Computed values

formula & case & theory & remark & harmonic ΔG$_{ads}$ at 200 °C, 10 Pa [eV] & harmonic ΔG$_{ads}$ at 300 °C, 10 Pa [eV] & harmonic ΔG$_{ads}$ at 400 °C, 10 Pa [eV] \\
\hline
HF on the Si/Ti-terminated C54 TiSi$_{2}$(131) surface (a < b < c setting) & - & optB88-vdW//rev-vdW-DF2 & the same calculation in rev-vdW-DF2 missed its lab check on binding energies & 0.19 & 0.40 & 0.62 \\
CH$_{3}$CH$_{2}$CHCH$_{2}$/Mo(110) & - & optB88-vdW//rev-vdW-DF2 & the same calculation in rev-vdW-DF2 missed its lab check on binding energies & -0.48 & -0.20 & 0.09 \\
CH$_{2}$CHCCH/Ru(10-11) & - & RPBE//rev-vdW-DF2 & the same calculation in rev-vdW-DF2 missed its lab check on binding energies & -1.39 & -1.09 & -0.79 \\
cyclic CH$_{2}$CHCHCH$_{2}$CHCHCHCH adsorbed on the Cu(111) surface & - & r²SCAN+rVV10//rev-vdW-DF2 & the same calculation in rev-vdW-DF2 missed its lab check on binding energies & -0.04 & 0.23 & 0.50 \\
MoOCl$_{3}$ adsorbate on Mo$_{5}$Si$_{3}$(110), Si-terminated & - & rev-vdW-DF2 & this method missed its lab check on binding energies; a bond is so stretched that an adsorbate may be little more than its pieces & -1.85 & -1.53 & -1.22 \\
AlH$_{2}$[CH3C(NCH3)2] adsorbate on the (111) facet of Ni & Me-amd: N,N'-dimethylacetamidinate & r²SCAN+rVV10//rev-vdW-DF2 & the same calculation in rev-vdW-DF2 missed its lab check on binding energies; some starts fell apart, so it may be short-lived & -0.87 & -0.55 & -0.24 \\
SiO on the mixed aluminum/cobalt-terminated CoAl (110) surface & - & rev-vdW-DF2 & this method missed its lab check on binding energies & -1.56 & -1.31 & -1.07 \\
CH3CN adsorbed on Al/Ni-terminated NiAl(110) & - & r²SCAN+rVV10//rev-vdW-DF2 & the same calculation in rev-vdW-DF2 missed its lab check on binding energies & -0.14 & 0.11 & 0.36 \\
Si$_{3}$H$_{8}$ adsorbate on CoSi$_{2}$(111), Si-terminated & - & rev-vdW-DF2 & this method missed its lab check on binding energies; an adsorbed state has a lower form, perhaps behind a barrier & 0.72 & 0.96 & 1.20 \\
Br adsorbed on the Al-terminated γ-TiAl(110) surface & - & rev-vdW-DF2 & this method missed its lab check on binding energies & -2.15 & -1.95 & -1.75 \\
CO adsorbed on Mo/N-terminated β-Mo2N(001) & - & r²SCAN+rVV10//rev-vdW-DF2 & the same calculation in rev-vdW-DF2 missed its lab check on binding energies & -0.97 & -0.73 & -0.49 \\
adsorbed SiCl$_{2}$ on Si-terminated tetragonal MoSi$_{2}$(112) & - & optB88-vdW//rev-vdW-DF2 & the same calculation in rev-vdW-DF2 missed its lab check on binding energies & -0.78 & -0.52 & -0.26 \\
CH$_{2}$CCH$_{2}$/Ir(111) & - & RPBE//rev-vdW-DF2 & the same calculation in rev-vdW-DF2 missed its lab check on binding energies & -0.20 & 0.07 & 0.35 \\
Al(CH3)ClI adsorbed on Al-terminated Al3Ta(110) & - & RPBE//rev-vdW-DF2 & the same calculation in rev-vdW-DF2 missed its lab check on binding energies & 0.20 & 0.48 & 0.75 \\
Si$_{2}$Cl$_{6}$ on the mixed cobalt/silicon-terminated CoSi (100) surface & - & r²SCAN+rVV10//rev-vdW-DF2 & the same calculation in rev-vdW-DF2 missed its lab check on binding energies; some starts fell apart, so it may be short-lived; the slab's lower magnetic state isn't used & -0.48 & -0.20 & 0.08 \\
CH3CHO adsorbed on Ni/Si-terminated NiSi(111) & - & optB88-vdW//rev-vdW-DF2 & the same calculation in rev-vdW-DF2 missed its lab check on binding energies & -0.67 & -0.39 & -0.12 \\